First-principles data

compound  case  theory  remark  result
non-crystalline SiO2 of normal mass density from a bond-switching simulation  reaction Si-O + NH3 → Si-NH2 + H-O of one molecule with one Si-O bond, scission of a representative 1.61 Å bond, with 4 O around the attacked silicon and 2 Si subtending 146° at the leaving oxygen  r2SCAN+rVV10  this method missed its lab check on reaction energies; the glass is a bond-switching model; other bonds change too  ΔG of reaction at 25 °C, 1 bar per gas 1.54 eV; ΔG of reaction at 400 °C, 1 bar per gas 2.17 eV; ΔG of reaction at 900 °C, 1 bar per gas 2.96 eV
amorphous InGaZnO4  reaction In-O + H2O → In-OH + H-O of one molecule with one In-O bond, at one 2.13 Å bond picked for a low transition state, with the attacked In bonded to 5 O, and the leaving O to 1 Ga and 2 In at angles of 94° and 120° to the bond  r2SCAN+rVV10  this method missed its lab check on reaction energies; a learned potential made the glass; other bonds change too; the search is unsure in glasses with a metal; the attacked bond doesn't fully break  ΔG of reaction at 25 °C, 1 bar per gas 0.45 eV; ΔG of reaction at 400 °C, 1 bar per gas 1.09 eV; ΔG of reaction at 900 °C, 1 bar per gas 1.92 eV
methyl-terminated OSG (SiCOH) with Me/Si = 1.0 (Si22C22O33H66 cell)  reaction Si-O + H2 → Si-H + H-O of one molecule with one Si-O bond, one bond chosen as representative, 1.64 Å long, coordination 2 O + 2 C at the attacked Si and 2 Si at the leaving O, angle at that O 149°  r2SCAN+rVV10  this method missed its lab check on reaction energies; the glass is a bond-switching model  ΔG of reaction at 25 °C, 1 bar per gas 1.72 eV; ΔG of reaction at 400 °C, 1 bar per gas 2.19 eV; ΔG of reaction at 900 °C, 1 bar per gas 2.82 eV
methylated silica glass (SiCOH) with three Si atoms for every two methyl groups (simulation cell Si27C18O45H54)  reaction Si-CH3 + H2O → Si-OH + CH4 of one molecule with one Si-CH3 bond, one bond chosen as representative, 1.83 Å long, coordination 3 O + 1 C at the attacked Si and 3 H + 1 Si at the leaving C, angles to the bond at that C 108°, 111°, 113°  r2SCAN+rVV10  this method missed its lab check on reaction energies; the glass is a bond-switching model  ΔG of reaction with the byproduct outgassed at 25 °C, 1 bar per gas -1.25 eV; ΔG of reaction with the byproduct outgassed at 400 °C, 1 bar per gas -1.17 eV; ΔG of reaction with the byproduct outgassed at 900 °C, 1 bar per gas -1.06 eV
Si30C10O55H30 supercell representing OSG (SiCOH) with 1 terminal methyl per 3 Si  reaction Si-CH3 + HF → Si-F + CH4 of one molecule with one Si-CH3 bond, one bond chosen as representative, 1.83 Å long, coordination 3 O + 1 C at the attacked Si and 3 H + 1 Si at the leaving C, angles to the bond at that C 110°, 110°, 112°  r2SCAN+rVV10  this method missed its lab check on reaction energies; the glass is a bond-switching model  ΔG of reaction with the byproduct outgassed at 25 °C, 1 bar per gas -1.47 eV; ΔG of reaction with the byproduct outgassed at 400 °C, 1 bar per gas -1.42 eV; ΔG of reaction with the byproduct outgassed at 900 °C, 1 bar per gas -1.32 eV
a-SiCN:H with 39 at.% H (modeled as Si36N22C28H54)  reaction Si-H + NH3 → Si-NH2 + H2 of one molecule with one Si-H bond, r(Si–H) = 1.5 Å, one bond selected for low E_TS, attacked Si CN = 2 (H) + 1 (N) + 1 (C), leaving H CN = 1 (Si)  r2SCAN+rVV10  this method missed its lab check on reaction energies; the glass is a bond-switching model  ΔG of reaction with the byproduct outgassed at 25 °C, 1 bar per gas -0.55 eV; ΔG of reaction with the byproduct outgassed at 400 °C, 1 bar per gas -0.44 eV; ΔG of reaction with the byproduct outgassed at 900 °C, 1 bar per gas -0.35 eV
amorphous Si2N2O network  reaction Si-N + HBr → Si-Br + H-N of one molecule with one Si-N bond, one representative scissile bond of 1.78 Å making angles of 123° and 123° at N, first shells: 1 O and 3 N around the attacked Si, 3 Si around the leaving N  r2SCAN+rVV10  this method missed its lab check on reaction energies; a learned potential made the glass; the molecule splits at another bond first; the attacked bond doesn't fully break  ΔG of reaction at 25 °C, 1 bar per gas 2.53 eV; ΔG of reaction at 400 °C, 1 bar per gas 3.14 eV; ΔG of reaction at 900 °C, 1 bar per gas 3.94 eV
a-SiC:H with 42 at.% H (modeled as Si40C44H60)  reaction Si-CH3 + NH3 → Si-NH2 + CH4 of one molecule with one Si-CH3 bond, attack at Si in 4-fold C coordination, breaking a typical 1.89 Å bond to C, which has 3 H and 1 Si nearest neighbors and bond angles of 104°, 109° and 122° with that bond  r2SCAN+rVV10  this method missed its lab check on reaction energies; the glass is a bond-switching model  ΔG of reaction with the byproduct outgassed at 25 °C, 1 bar per gas -0.74 eV; ΔG of reaction with the byproduct outgassed at 400 °C, 1 bar per gas -0.72 eV; ΔG of reaction with the byproduct outgassed at 900 °C, 1 bar per gas -0.68 eV